Compound	Symmetry	Case	Method	Remark	Result
amorphous InGaZnO4 surface with 6.9 OH groups per nm²	-	band of the twist of SiH2 bonded to N and O (one mode per cell) at the reacting site before the step O-SiH2(NEt2)* + H2O → O-SiH2(OH)* + HNEt2 (earlier: SiH2(NEt2)2 binds at O-H and loses NEt2 as HNEt2), A_cell = 1.2 nm²	DFT (PBEsol)	such values missed their lab check in r2SCAN+rVV10; one small patch, and a learned potential made the glass	harmonic vibrational wavenumber ν̃ 797 cm^-1
diamond-cubic Ge	Fd-3m	Si on Ge's site next to Si on Ge's site, at the measured lattice, charge 0, D3d symmetry, local vibrational mode: the 3rd highest of 3, shared by the defect's Si and Si, 2-fold degenerate	r2SCAN meta-GGA	-	ω_harm 366 cm^-1; harmonic wavenumber for a supercell of 64 lattice sites with single-k-point sampling 360 cm^-1; harmonic vibrational wavenumber with ³⁰Si substituted for ²⁸Si at both Si atoms of the defect 357 cm^-1
hydroxylated α-Al2O3(0001) with a bridging OH density of 15.3 nm⁻²	-	band of the antisymmetric Hf-O stretch of O bonded to two Al and Hf (mixed with the bend of OH bonded to two Al; skeletal bend at Al bonded to six O; the lower in wavenumber of 2 such; one mode per cell) at the reacting site after the step O-H* + (O)2HfCl2* → (O)3HfCl* + HCl (earlier: HfCl4 binds at O-H and loses Cl as HCl, then the grafted group loses Cl as HCl to another O-H), A_cell = 1.4 nm²	rev-vdW-DF2	such values missed their lab check in r2SCAN+rVV10; the product may have lower forms; less sure, as it couples to atoms that were held	harmonic vibrational wavenumber ν̃ 742 cm^-1
H/Si(001)-(2×1) (fully covered apart from the reacting sites)	-	band of the rock of CH3 bonded to Si (2 modes per cell) at the reacting site after the step SiH3CH3(g) → SiH3* + CH3* (at the two atoms of one dimer (bare Si and bare Si)), A_cell = 2.4 nm²	DFT (PBEsol)	the product may have lower forms	intensity-weighted centroid of the harmonic frequencies 745 cm^-1
bare Rh(111)	-	band of the Zn-C stretch of CH2 bonded to C and Zn (one mode per cell) at the reacting site after the step ZnEt2 → ZnEt* + Et*, 1.0 nm² cell	r2SCAN+rVV10	such values missed their lab check in r2SCAN+rVV10; the product may have lower forms	harmonic vibrational wavenumber ν̃ 513 cm^-1; harmonic vibrational frequency upon H-to-D isotopic substitution 471 cm^-1
α-cristobalite SiO2(101) with 4.9 single silanols per nm²	-	band of the symmetric N-H stretch of NH2 bonded to Hf (one mode per cell) at the reacting site after the step O-HfI3* + NH3 → O-HfI2(NH2)* + HI (earlier: HfI4 binds at O-H and loses I as HI), 1.6 nm² cell	r2SCAN+rVV10	such values missed their lab check in r2SCAN+rVV10; the product may have lower forms	harmonic vibrational wavenumber ν̃ 3475 cm^-1; anharmonicity-corrected wavenumber (Morse model) 3318 cm^-1; harmonic vibrational frequency upon H-to-D isotopic substitution 2513 cm^-1
Ru(0001) (clean)	-	band of the antisymmetric Ru-O stretch of O bonded to three Ru (3 modes per cell) at the reacting site after the step RuO4 → RuO3* + O*, A_cell = 1.0 nm²	rev-vdW-DF2	such values missed their lab check in r2SCAN+rVV10; the product may have lower forms	intensity-weighted centroid of the harmonic frequencies 410 cm^-1
4H-CSi	P6_3mc, #186	C-on-Si antisite defect adjacent to O at the C position (C_Si–O_C), 4H polytype, charge +1, Cs symmetry, local vibrational mode: the highest of 3, mostly of atoms other than the defect's C and O, in a phonon gap	HSE06 at r2SCAN's lattice	its lab check passed, but had no case like this	ω_harm 722 cm^-1